DFT results

According to r2SCAN molecular dynamics, the recoil ejection of Br from the surface of HBr-modified a-InGaZnO<sub>4</sub> (6.0 HBr per nm² added to the bare surface) (4.982 eV primary knock-on atom Br in the topmost position, 1 Br–Zn bond to the slab, directed along the normal toward vacuum, 1.16 nm² cell, 0 K, one simulation) (remark: a learned potential made the glass) has a magnetic moment within the Br's atomic spheres (at 14.8 fs) of 0.00 μB, a magnetic moment within the Br's atomic spheres (at 31.3 fs) of 0.00 μB, a magnetic moment within the Br's atomic spheres (at 50.8 fs) of 0.00 μB, a magnetic moment within the Br's atomic spheres (at 73.3 fs) of 0.00 μB, a magnetic moment within the Br's atomic spheres (at 100.3 fs) of 0.00 μB and a magnetic moment within the Br's atomic spheres (at 131.8 fs) of 0.30 μB.